First-principles data

Calculations on HCOO* dissociation to CO₂* + H* at the (0001) surface of ruthenium with harmonic transition-state theory on rev-vdW-DF2 (remark: this method missed its lab check on barriers) yield a log10(k1/s⁻¹), forward step, T = 200 °C of 6.8, a log10(k1/s⁻¹), forward step, T = 300 °C of 7.8, a log10(k1/s⁻¹), forward step, T = 400 °C of 8.6 and a log10 kb (s⁻¹ per site, unit coverages) at 300 °C of 8.3.

Calculations on the reaction PFO* → PO* + F* on Mo(110) with harmonic transition-state theory on optB88-vdW//rev-vdW-DF2 (remark: the same calculation in rev-vdW-DF2 missed its lab check on barriers) yield a log10(k1/s⁻¹), forward step, T = 200 °C of 7.4, a log10(k1/s⁻¹), forward step, T = 300 °C of 8.4, a log10(k1/s⁻¹), forward step, T = 400 °C of 9.1 and a log10 kb (s⁻¹ per site, unit coverages) at 300 °C of 0.9.

Calculations on ligand loss from adsorbed Rh(cyclo[C(CHCH₃)CHCHCHCH])(chd) to give Rh(chd)* and cyclo[C(CHCH₃)CHCHCHCH]* on Rh(211) (chd: 1,3-cyclohexadiene) with harmonic transition-state theory on rev-vdW-DF2 (remark: this method missed its lab check on barriers) yield a log10(k1/s⁻¹), forward step, T = 200 °C of 9.0, a log10(k1/s⁻¹), forward step, T = 300 °C of 9.6, a log10(k1/s⁻¹), forward step, T = 400 °C of 10.0 and a log10 kb (s⁻¹ per site, unit coverages) at 300 °C of 3.7.